First-principles data

diamond-cubic Ge in Fd-3m, C on Ge's site next to Sb on Ge's site, at the measured lattice, charge +1, C3v symmetry / r2SCAN / mean bond length d_C–Ge from the defect C to its 3 nearest Ge atoms (64-atom host supercell, 1×1×1 k-mesh) 2.104 Å / net integrated spin magnetization 0 μ_B